First-principles data

Task: estimate the DFT (PBEsol) result for orthorhombic ZnGeN2 (space group Pna21) (+1.5% uniaxial strain along [100]).
Answer: hole conductivity effective mass (directional harmonic mean) 0.556 m0, energy relative to the unstrained structure 1.923 meV atom⁻¹ and axial stress under uniaxial loading (tensile positive) 3.938 GPa

Q: What does r2SCAN meta-GGA give for Lu3O4I (space group P4/mmm)?
A: The hole conductivity effective mass (directional harmonic mean) is 1.172 m0, the modulus of rigidity (Hill average) is 37.52 GPa, the polycrystalline Young's modulus (Hill) is 95.27 GPa, the C11 is 212.1 GPa and the C12 is 75.83 GPa.

Task: estimate the r2SCAN meta-GGA result for Ca2HgO3 (space group Immm) (remark: doubtful).
Answer: hole conductivity effective mass (directional harmonic mean) 1.079 m0

Task: estimate the r2SCAN meta-GGA result for InAl5N6 (space group P3m1) (-1% biaxial strain in the (0001) plane).
Answer: hole conductivity effective mass (directional harmonic mean) 0.811 m0, energy relative to the unstrained structure 3.227 meV atom⁻¹ and mean biaxial stress (tension positive) -4.447 GPa